compound & symmetry & system & theory & remark & total spin population on the Al atoms [electrons] & total spin population on the O atoms [electrons] \\
\hline
theta-Al2O3 & C2/m & vacancy of Al, charge +1, spin 1, on the Al site with 4 O at a mean 1.77 Å, about C1 symmetry & r²SCAN on HSE06 geometries & the state is in doubt & -0.02 & 2.02 \\